First-principles data

InAlP2 (space group P-4m2), Si on P's site by G₀W₀@r²SCAN + r²SCAN relaxation energies (remark: not converged with the cell's size; not checked against measurements) → transition level above valence band (0/-1) 0.75 eV